Ba4PdAu(001) (No. 15), 6.4 Å film | HISS | mean density of states in a window of roughly ±0.2 eV centred on E_F: 0.822 states/eV per atom
Mg2LaZn2Sn2, slab cut parallel to the (11-20) plane, about 9 Å thick (on the ordered crystal's own axes), with Li for the outermost Mg | hybrid DFT (HSE06) | mean density of states in a window of roughly ±0.2 eV centred on E_F: 0.221 states/eV per atom
Ti4VN4(001) (No. 87), 6.3 Å film | vdW-DF-C09 | mean density of states in a window of roughly ±0.2 eV centred on E_F: 0.591 states/eV per atom | spin polarization P close to the Fermi level: 8.94 % | maximum atom-resolved spin moment: 0.692 Bohr magnetons
Cr8Co(110) (No. 139), 11.9 Å film | r2SCAN+rVV10 (remark: doubtful) | mean density of states in a window of roughly ±0.2 eV centred on E_F: 0.848 states/eV per atom | spin polarization P close to the Fermi level: 24.30 % | maximum atom-resolved spin moment: 2.628 Bohr magnetons
TaVMo (P4/nmm), (100) surface, 4.7 Å film | DFT (r2SCAN) | mean density of states in a window of roughly ±0.2 eV centred on E_F: 0.953 states/eV per atom
SrPtGa3(100) (No. 107), 8.7 Å film | DFT (r2SCAN) | mean density of states in a window of roughly ±0.2 eV centred on E_F: 0.437 states/eV per atom
BaRh2Sb(10-10) (No. 166), 5.2 Å film | hybrid DFT (HSE06) | mean density of states in a window of roughly ±0.2 eV centred on E_F: 0.413 states/eV per atom
PdNi3In6 (No. 156) | r2SCAN+rVV10 | mean density of states in a window of roughly ±0.2 eV centred on E_F: 0.316 states/eV per atom
Ni5Cu (P4/mmm), (110) surface, 3.5 Å film | PBEsol+SOC | mean density of states in a window of roughly ±0.2 eV centred on E_F: 1.719 states/eV per atom | maximum atom-resolved spin moment: 0.714 Bohr magnetons | maximum on-site orbital magnetic moment (absolute value): 0.074 Bohr magnetons
FeNi6(100) (No. 139), 4.9 Å film | DFT (r2SCAN) | mean density of states in a window of roughly ±0.2 eV centred on E_F: 0.778 states/eV per atom | spin polarization P close to the Fermi level: -63.20 % | maximum atom-resolved spin moment: 3.130 Bohr magnetons
MnAsSe, slab cut parallel to the (001) plane, about 8 Å thick (on the ordered crystal's own axes) | v2-sregTM (remark: doubtful) | mean density of states in a window of roughly ±0.2 eV centred on E_F: 0.386 states/eV per atom | spin polarization P close to the Fermi level: -23.46 % | maximum atom-resolved spin moment: 2.797 Bohr magnetons
TiRu3Al2 (No. 164) | DFT (r2SCAN) | mean density of states in a window of roughly ±0.2 eV centred on E_F: 0.562 states/eV per atom
La2Rh3Ge(10-10) (No. 194), 9.7 Å film | hybrid DFT (HSE06) | mean density of states in a window of roughly ±0.2 eV centred on E_F: 0.486 states/eV per atom
MgLaPd2Zn(100) (No. 119), 6.0 Å film | SOGGA | mean density of states in a window of roughly ±0.2 eV centred on E_F: 0.401 states/eV per atom
Zr4Ag3(100) (No. 139), 6.7 Å film | DFT (LDA) | mean density of states in a window of roughly ±0.2 eV centred on E_F: 1.145 states/eV per atom
Au6Ag2Ge (Cmmm) | WC | mean density of states in a window of roughly ±0.2 eV centred on E_F: 0.331 states/eV per atom